[BLYP] Pt10PbGeP2 in I4/mmm (remark: doubtful: it includes the strain energy of another functional's geometry): ΔE_mix vs. P4/mmm Pt₅PbP and P4/mmm Pt₅GeP = 11.71 meV/atom